DFT results

Formula; Symmetry; System; Theory; Result
GaAu2RhSc4; R-3m, rhombohedral; -; WC; density of states within about 0.2 eV of the Fermi level 0.666 states/eV per atom
GaRh6Mo; P4/mmm, tetragonal; +1.2% uniaxial deformation along [100]; DFT (r2SCAN); theoretical band gap 0.00 eV